Ba2Al3Sn (Pmm2, No. 25) | PBEsol (remark: without LO-TO splitting) | highest-frequency Γ mode without LO–TO splitting: 362 cm⁻¹